DFT results

Within r2SCAN+U, SrV2O10P2 (Fdd2) is found to have a formation energy relative to the convex hull of 0.0 meV atom⁻¹ and a calculated density of 3.96 g/cc.